First-principles data

Calculations on Ti2TaAl5 (space group I4/mmm) with HSE yield a near-Fermi-level density of states (DOS, window half-width ≈ 0.2 eV) of 0.361 states/eV per atom.
With HSE, we obtain for GaIn3As4 (space group P2/m) (at 3 GPa) a near-Fermi-level density of states (DOS, window half-width ≈ 0.2 eV) of 0.269 states/eV per atom.
Calculations on ZrSn₂Se₄Te₂ (space group P3m1, no. 156) with rVV10 yield a near-Fermi-level density of states (DOS, window half-width ≈ 0.2 eV) of 0.238 states/eV per atom, a modulus of rigidity (Hill average) of 13.23 GPa, an E_VRH of 34.93 GPa, a C11 of 76.98 GPa, a C12 of 27.15 GPa and a C13 of 18.25 GPa.
Calculations on TiPtSe₃Te (space group P3m1, no. 156) (lattice parameters set to HfPtSe₃Te values) with LDA yield a near-Fermi-level density of states (DOS, window half-width ≈ 0.2 eV) of 0.490 states/eV per atom.
With TM, we obtain for TaNb₂Cr₂Mo (space group Cmmm, no. 65) ((010) plane strained biaxially by -1.2%) a near-Fermi-level density of states (DOS, window half-width ≈ 0.2 eV) of 0.776 states/eV per atom, an energy relative to the unstrained structure of 5.352 meV atom⁻¹ and a mean in-plane stress σ_∥ (positive = tensile) of -4.479 GPa.
With LDA, we obtain for FeCuN (space group P4/nmm) a near-Fermi-level density of states (DOS, window half-width ≈ 0.2 eV) of 0.997 states/eV per atom, a near-E_F spin polarization of -41.61 % and a largest atomic spin magnetic moment of 2.186 Bohr magnetons.
With r²SCAN, we obtain for ZrNi₄Cu (space group F4̄3m, no. 216) a near-Fermi-level density of states (DOS, window half-width ≈ 0.2 eV) of 0.565 states/eV per atom, a ħω_p (directional average) of 3.828 eV and an orientationally averaged ρλ figure of merit of 11.93 10⁻¹⁶ Ω m².
With r²SCAN, we obtain for YNiSi (space group P-6m2) (on the lattice of YAuSi) (remark: doubtful: it relaxed to a cell whose proportions differ from the given one's by over 8%) a near-Fermi-level density of states (DOS, window half-width ≈ 0.2 eV) of 0.853 states/eV per atom, an avg. Fermi velocity v_F of 4.034 10⁵ m/s, a largest atomic spin magnetic moment of 0.000 Bohr magnetons, a ħω_p (directional average) of 4.643 eV, a free-carrier plasma energy in the ab plane of 4.596 eV and an intraband plasma frequency ω_p (E ∥ c) of 4.736 eV.
With OFR2, we obtain for ordered Hf₀.₅Ti₀.₅SeTe (space group P3m1, no. 156) a near-Fermi-level density of states (DOS, window half-width ≈ 0.2 eV) of 0.307 states/eV per atom.
With r²SCAN-L, we obtain for Zn₃Si (space group Pmmm, no. 47) a near-Fermi-level density of states (DOS, window half-width ≈ 0.2 eV) of 0.296 states/eV per atom and an avg. Fermi velocity v_F of 12.77 10⁵ m/s.
With HSE, we obtain for YWO₄ (space group Cmmm, no. 65) ((001) plane strained biaxially by -1%) a near-Fermi-level density of states (DOS, window half-width ≈ 0.2 eV) of 0.351 states/eV per atom, an energy relative to the unstrained structure of 2.528 meV atom⁻¹ and a mean in-plane stress σ_∥ (positive = tensile) of -2.614 GPa.
Calculations on TaSi (space group Cmcm, no. 63) with LDA yield a near-Fermi-level density of states (DOS, window half-width ≈ 0.2 eV) of 0.523 states/eV per atom.
With LDA, we obtain for CaLaNi₂Si₄ (space group Amm2, no. 38) a near-Fermi-level density of states (DOS, window half-width ≈ 0.2 eV) of 0.428 states/eV per atom.
Calculations on ZrGaAl (space group P4/nmm, no. 129) with GGA-PBEsol yield a near-Fermi-level density of states (DOS, window half-width ≈ 0.2 eV) of 0.415 states/eV per atom, a modulus of rigidity (Hill average) of 61.58 GPa, an E_VRH of 156.6 GPa, a C11 of 191.2 GPa, a C12 of 107.9 GPa and a C13 of 49.89 GPa.
Calculations on 2H-Ag (shear strain of +6.75% between the [0001] and [112̄0] directions) with r²SCAN yield a near-Fermi-level density of states (DOS, window half-width ≈ 0.2 eV) of 0.267 states/eV per atom, an avg. Fermi velocity v_F of 14.02 10⁵ m/s, an energy relative to the unstrained structure of 5.723 meV atom⁻¹ and a shear stress component of 1.564 GPa.
Calculations on MnFe2Pt (space group R-3m) with HSE (remark: not the ground state) yield a near-Fermi-level density of states (DOS, window half-width ≈ 0.2 eV) of 0.475 states/eV per atom, a near-E_F spin polarization of -45.89 % and a largest atomic spin magnetic moment of 4.060 Bohr magnetons.
Calculations on Al₅N₂P₂Sb (space group R3m, no. 160) (uniaxial [112̄0] strain of +2.25%) with r²SCAN+SOC yield a near-Fermi-level density of states (DOS, window half-width ≈ 0.2 eV) of 0.153 states/eV per atom.
Calculations on BaAg₂GaS₄ (space group I4̄2m, no. 121) with HISS yield a near-Fermi-level density of states (DOS, window half-width ≈ 0.2 eV) of 0.341 states/eV per atom.
Calculations on CuInBi (space group P6₃mc, no. 186) (lattice parameters set to AuInBi values) with MS-B86bl yield a near-Fermi-level density of states (DOS, window half-width ≈ 0.2 eV) of 0.504 states/eV per atom.
With HSE12, we obtain for Nb3CoAl3Si2 (space group P-62m) a near-Fermi-level density of states (DOS, window half-width ≈ 0.2 eV) of 0.241 states/eV per atom.
Calculations on LuAlSn (space group P6̄m2, no. 187) with LDA yield a near-Fermi-level density of states (DOS, window half-width ≈ 0.2 eV) of 0.563 states/eV per atom.
With r²SCAN+SOC, we obtain for MgTi₄AlC₂ (space group P6̄m2, no. 187) (lattice parameters set to MgV₄AlC₂ values) a near-Fermi-level density of states (DOS, window half-width ≈ 0.2 eV) of 0.545 states/eV per atom.
With r²SCAN, we obtain for TiRhPdAg (space group Pmmm) a near-Fermi-level density of states (DOS, window half-width ≈ 0.2 eV) of 0.324 states/eV per atom and an avg. Fermi velocity v_F of 3.002 10⁵ m/s.
Calculations on La₂ZnGe (space group Fm3̄m, no. 225) with GGA-PBEsol yield a near-Fermi-level density of states (DOS, window half-width ≈ 0.2 eV) of 0.717 states/eV per atom, an avg. Fermi velocity v_F of 3.474 10⁵ m/s, a modulus of rigidity (Hill average) of 26.03 GPa, an E_VRH of 68.40 GPa, a C11 of 82.57 GPa and a C12 of 50.47 GPa.